tetragonal Pt<sub>5</sub>Al [P4/mmm] by EAM (force field) (remark: without LO-TO splitting) → top optical phonon 280 cm-1